Task: estimate the r²SCAN result for a H interstitial in Tm₅Pd₂Tl (I4/mcm) (remark: 4f moments left out).
Answer: binding energy of an extra hydrogen atom to the host lattice 1.25 eV, relaxation volume Ω_rel of an interstitial hydrogen atom -0.6 Å^3 and ΔM_tot of the cell on adding one H atom 0.00 Bohr magnetons

Task: estimate the DFT code (PBEsol) result for Si: silicon with 1 Na added and 3 Si removed, in charge state −1, structure d7a23c.
Answer: E − E_start -0.73 eV

Q: What does r²SCAN give for Zr3PbH5 (P4/nmm)?
A: The enthalpy of formation is -0.52 eV/atom.

Q: What does VASP (PBE, rigid bands) give for H|Si2Ge1|H at +1% strain with 12×10¹² holes per cm²?
A: The Stark-effect gap shift ΔEg is -97 meV and the capacitance-equivalent thickness (CET) is 1.78 nm.

Q: What does r²SCAN give for Os₄AlSi₃ (I4/mmm)?
A: The atomic volume is 12.8 Å³/atom.

Q: What does our DFT code (r²SCAN) give for a crystal of ZnTe with arsenic doping of 10^20.47 per cm³, thermally annealed at 450 °C following 1000 °C growth at anion share 0.22 under hydrogen at 10^−1 bar?
A: The log10 p (cm^-3) is 20.47, the solid solubility as log10(atoms/cm³) is 20.49 and the supersaturation Δμ is -0.0110 eV.

Task: estimate the r²SCAN result for HfSiAs (P4/nmm).
Answer: density 8.82 g/cm3, energy above the lowest-energy combination of other phases 21 meV/atom, cohesive energy (E_coh) 5.38 eV/atom and electronic density of states at the Fermi level N(EF) 0.30 per eV per atom

Q: What does our DFT code (r²SCAN) give for a crystal of GaN with magnesium doping of 10^16.5 per cm³, thermally annealed at 1000 °C following 1000 °C growth at anion share 1 under hydrogen at 10^0 bar (remark: hydrogen from H2 or its compound with the anion, whichever gives it the lower chemical potential)?
A: The 300 K Fermi level is 0.230 eV.

Task: estimate the PBE result for Pt₂HgIn (P4/mmm).
Answer: density 16.15 g/cm3, cohesive energy (E_coh) 3.57 eV/atom and electronic density of states at the Fermi level N(EF) 0.30 per eV per atom

Q: What does r²SCAN+rVV10 give for PbCu₂SiS₄ (Pmn2₁)?
A: The density is 5.05 g/cm3, the energy above the lowest-energy combination of other phases is 40 meV/atom and the cohesive energy (E_coh) is 4.11 eV/atom.
In the lab, PbCu2SiS4 (α, trigonal) shows a density of 5.0664 g/cm³ (calculated from X-ray cell).

Q: What does RPBE harmonic vibrations give for the Ni₃Pd/Ni(111) slab strained by +2% and held at 170 °C?
A: The wavenumber of the C–O stretching vibration of CO adsorbed atop is 2030 1/cm.

Q: What does r²SCAN+rVV10 give for CdBeSiSe₄ (I-4)?
A: The density is 4.71 g/cm3, the energy above the lowest-energy combination of other phases is 21 meV/atom and the cohesive energy (E_coh) is 3.66 eV/atom.

Q: What does optB86b-vdW give for La₂PdO₂Se₂ (Immm)?
A: The enthalpy of formation is -2.39 eV/atom.

Q: What does r²SCAN give for LiAc₄AsTe₄ (R-3m)?
A: The net magnetization is 0.00 μB per atom.

Q: What does r²SCAN give for CaRuIrSi₂ (I-4m2)?
A: The enthalpy of formation is -0.93 eV/atom.

Q: What does r²SCAN+rVV10 give for the (100) surface plane of ZrRh₃B (Pm-3m)?
A: The surface energy per unit area is 2.55 J/m^2.

Q: What does RPBE against the same mixture give for ZrTi₂Ga (Cmcm) (compare: mixture)?
A: The energy above the competing-phase mixture (RPBE) is 13 meV/atom.

Q: What does r²SCAN give for ThIr₂ (Fd-3m)?
A: The density is 18.11 g/cm3, the energy above the lowest-energy combination of other phases is 7 meV/atom, the cohesive energy (E_coh) is 7.57 eV/atom and the electronic density of states at the Fermi level N(EF) is 1.05 per eV per atom.

Q: What does r²SCAN give for LuSb₂O₄Cl (P4/mmm)?
A: The atomic volume is 15.3 Å³/atom.

Q: What does PBEsol give for Pt on BO₂-terminated BaZrO₃ under −0.5% strain with Ca and Ti in the oxide surface region and Ru as the first metal layer?
A: The interface separation work (W_sep) is 3.84 J/m^2.

Q: What does r²SCAN ΔSCF with a full core hole give for a −1% strained surface of H–Si–NH–Si–OH dimers?
A: The shift of the oxygen 1s core level is 0.29 eV and the Si 2p core-level shift of the left atom is 0.86 eV.

Task: estimate the r²SCAN result for ScNi₃Ru₃P₄ (P-6).
Answer: net magnetization 0.00 μB per atom

Task: estimate the HSE (25% exact exchange in Si, 33% in Ge) result for boron-doped silicon with a dopant concentration of 10^19.8 cm⁻³, grown at 1000 °C under a hydrogen partial pressure of 10^−2 bar and subsequently annealed at 375 °C.
Answer: acceptor ionisation energy 0.0283 eV

Task: estimate the PBE result for the (001) surface plane of Sr₂Pt₂Zn (Immm).
Answer: surface energy per unit area 0.58 J/m^2

Q: What does r²SCAN+rVV10 give for Ba(OH)2 (C2)?
A: The calculated VBM–CBM gap is 4.90 eV.

Q: What does r²SCAN+rVV10 give for BiBO₃ (R-3c)?
A: The density is 6.89 g/cm3, the energy above the lowest-energy combination of other phases is 33 meV/atom and the cohesive energy (E_coh) is 5.49 eV/atom.

Task: estimate the r²SCAN result for LaTiRh (P4/nmm).
Answer: net magnetization 0.00 μB per atom

Task: estimate the r²SCAN+rVV10 result for K2ZrBr2Cl4 (C2/m).
Answer: depth of the hole polaron level 2.62 eV, self-trapped hole (STH) binding energy 0.98 eV and hole polaron migration barrier 0.24 eV

Task: estimate the r²SCAN result for the (110) surface plane of Ca₂PtAu (Fm-3m).
Answer: electron work function 2.78 eV

Task: estimate the VASP (PBEsol) result for CuGaS2, doped with 10^19.5 cm⁻³ Be, grown at 600 °C with anion share 1 and copper share 0.9.
Answer: log10 of the compensating charge concentration in cm⁻³ 17.49 and supersaturation Δμ -0.122 eV

Q: What does r²SCAN give for ilmenite NaBiO3 (R-3)?
A: The density is 6.51 g/cm3, the energy above the lowest-energy combination of other phases is -19 meV/atom and the cohesive energy (E_coh) is 3.63 eV/atom.
Experimentally, it has a density of 6.5 g/cm³ (given as relative density).

Q: What does r²SCAN give for CaBiO₂Br (I4mm)?
A: The r2SCAN high-frequency relative permittivity is 4.46.